First-principles data

With r²SCAN, we obtain for an In atom (with a share of the trapped electrons; neighbours O at 2.15, 2.15, 2.28, 2.40 and 2.59 Å; nearest metal In at 2.90 Å; 2.73 Å from the defect) at interstitial H (charge -1; as a hydroxyl; nearest metals In at 2.6 Å, In at 2.6 Å, In at 2.7 Å, Ga at 2.8 Å and In at 2.8 Å) in a-InGaZnO (In:Ga:Zn = 2:2:1) (remark: not checked against measurements; a learned potential made the glass; it may ionize in a larger cell; metals trap two of the electrons, and in HSE06 such forms are almost never as stable as charge +1; without the cell's charged background, about 0.2 eV higher per unit of positive charge; with the core hole its sign may differ) an initial-state In 1s binding-energy shift (relative to its element's mean in the defect-free film) of -0.01 eV and an initial-state In 1s binding-energy shift (relative to the same atom without the defect) of -0.07 eV. Calculations on an In atom (bonded to 5 O; 3.48 Å from the defect) at an O vacancy (charge +2; the missing O was bonded to 1 In, 2 Ga and 1 Zn; nearest metals Ga at 2.2 Å, Ga at 2.2 Å, In at 2.3 Å, Zn at 2.7 Å and In at 3.3 Å) in amorphous InGaZnO4 with r²SCAN (remark: not checked against measurements; a learned potential made the glass; without the cell's charged background, about 0.2 eV higher per unit of positive charge; with the core hole its sign may differ) yield an initial-state In 1s binding-energy shift (relative to its element's mean in the defect-free film) of 0.53 eV and an initial-state In 1s binding-energy shift (relative to the same atom without the defect) of -0.20 eV. Calculations on an In atom (bonded to 5 O; 3.71 Å from the defect) at interstitial H (charge -1; as a hydroxyl; nearest metals Zn at 2.5 Å, In at 2.6 Å, In at 2.6 Å, Ga at 2.7 Å and Zn at 2.9 Å) in a-InGaZnO (In:Ga:Zn = 5:1:6) with r²SCAN (remark: not checked against measurements; a learned potential made the glass; it may ionize in a larger cell; metals trap two of the electrons, and in HSE06 such forms are almost never as stable as charge +1; without the cell's charged background, about 0.2 eV higher per unit of positive charge; with the core hole its sign may differ) yield an initial-state In 1s binding-energy shift (relative to its element's mean in the defect-free film) of -0.04 eV and an initial-state In 1s binding-energy shift (relative to the same atom without the defect) of -0.05 eV. Calculations on an In atom (bonded to 5 O; 3.80 Å from the defect) at interstitial H (charge -1; as H on metal; nearest metals Zn at 1.8 Å, In at 1.8 Å, In at 2.8 Å, Ga at 2.9 Å and In at 3.0 Å) in a-InGaZnO (In:Ga:Zn = 4:1:1) with r²SCAN (remark: not checked against measurements; a learned potential made the glass; usually not the lowest form at this charge; without the cell's charged background, about 0.2 eV higher per unit of positive charge; with the core hole its sign may differ) yield an initial-state In 1s binding-energy shift (relative to its element's mean in the defect-free film) of -0.32 eV and an initial-state In 1s binding-energy shift (relative to the same atom without the defect) of -0.51 eV. Calculations on an In atom (bonded to 4 O and 1 H; to 5 O without the defect; 2.06 Å from the defect) at interstitial H (charge -1; as H on metal; nearest metals Zn at 1.6 Å, In at 2.1 Å, Ga at 2.4 Å, Ga at 3.1 Å and Ga at 3.2 Å) in a-InGaZnO (In:Ga:Zn = 1:3:2) with r²SCAN (remark: not checked against measurements; a learned potential made the glass; usually not the lowest form at this charge; includes a lasting rearrangement of the glass; without the cell's charged background, about 0.2 eV higher per unit of positive charge; with the core hole its sign may differ) yield an initial-state In 1s binding-energy shift (relative to its element's mean in the defect-free film) of 0.38 eV and an initial-state In 1s binding-energy shift (relative to the same atom without the defect) of 0.20 eV. With r²SCAN, we obtain for an In atom (bonded to 6 O; 3.84 Å from the defect) at an O vacancy (charge 0; the missing O was bonded to 1 In and 2 Ga; nearest metals Ga at 1.6 Å, Ga at 1.9 Å, In at 2.0 Å, Ga at 3.2 Å and In at 3.2 Å) in indium gallium oxide (amorphous, 3 In per 1 Ga) (remark: not checked against measurements; a learned potential made the glass; with the core hole its sign may differ) an initial-state In 1s binding-energy shift (relative to its element's mean in the defect-free film) of -0.08 eV and an initial-state In 1s binding-energy shift (relative to the same atom without the defect) of -0.05 eV. Calculations on an In atom (bonded to 6 O; 3.20 Å from the defect) at an O vacancy (charge +2; the missing O was bonded to 3 In; nearest metals In at 2.2 Å, In at 2.4 Å, In at 2.6 Å, In at 3.2 Å and Zn at 3.3 Å) in indium zinc oxide (amorphous, 2 In per 1 Zn) with r²SCAN (remark: not checked against measurements; a learned potential made the glass; without the cell's charged background, about 0.2 eV higher per unit of positive charge; with the core hole its sign may differ) yield an initial-state In 1s binding-energy shift (relative to its element's mean in the defect-free film) of 0.09 eV and an initial-state In 1s binding-energy shift (relative to the same atom without the defect) of 0.10 eV. Calculations on an In atom (bonded to 5 O; 2.85 Å from the defect) at interstitial H (charge -1; as a hydroxyl; nearest metals Zn at 2.4 Å, Zn at 2.5 Å, In at 2.6 Å, In at 2.8 Å and In at 3.0 Å) in a-InGaZnO (In:Ga:Zn = 2:1:1) with r²SCAN (remark: not checked against measurements; a learned potential made the glass; metals trap two of the electrons, and in HSE06 such forms are almost never as stable as charge +1; without the cell's charged background, about 0.2 eV higher per unit of positive charge; with the core hole its sign may differ) yield an initial-state In 1s binding-energy shift (relative to its element's mean in the defect-free film) of 0.11 eV and an initial-state In 1s binding-energy shift (relative to the same atom without the defect) of 0.10 eV.